crystal & symmetry & method & largest spin-wave velocity [km s⁻¹] \\
\hline
BaSr7Mn2Ti6O24 & Amm2 & r²SCAN & 14 \\